First-principles data

Q: What does mBJ give for Ba3La2Nb2O15Ti2 (space group P-3m1, trigonal)?
A: The calculated difference between the lowest direct gap and the fundamental band gap in mBJ is 0.01 eV.

Q: What does mBJ give for La5NO2S4 (space group C2/m, monoclinic)?
A: The calculated difference between the lowest direct gap and the fundamental band gap in mBJ is 0.22 eV.

Task: estimate the mBJ result for ZnGaON (space group Pmc21).
Answer: calculated difference between the lowest direct gap and the fundamental band gap in mBJ 0.02 eV

Q: What does mBJ give for OsAsSe (space group P21/c)?
A: The calculated difference between the lowest direct gap and the fundamental band gap in mBJ is 0.26 eV.

Q: What does mBJ give for zircon (ZrSiO4)?
A: The calculated difference between the lowest direct gap and the fundamental band gap in mBJ is 0.13 eV.

Q: What does mBJ give for AgBO2 (space group Cc)?
A: The calculated difference between the lowest direct gap and the fundamental band gap in mBJ is 0.04 eV.